Simulation summary

Task: estimate the HSE06-D3(BJ)//r²SCAN+rVV10 result for MoO2Cl2 adsorbed on a full inhibitor layer of dichlorodimethylsilane (bound by SiMe2Cl2 + H* → SiC2H6Cl* + HCl; 3.6 per nm²), less one molecule per cell, on a-Al2O3 (7.2 OH/nm²) (in-plane cell area 1.11 nm²) (remark: not checked against measurements; one patch of a glass that a learned potential made; the slab has a lower form).
Answer: molecular adsorption energy (negative if bound) -0.84 eV